| formula | case | method | remark | shortest bond from adsorbate C to surface Mo [Å] |
|---|---|---|---|---|
| Mo(CO)₆ adsorbed on the Mo(110)(2×1)-O surface with O in threefold hollows at 1/2 ML | intact molecule, surface coverage 0.89 nm^-2 | rev-vdW-DF2 | at best metastable, as a reacted form is lower in r2SCAN+rVV10 | 2.04 |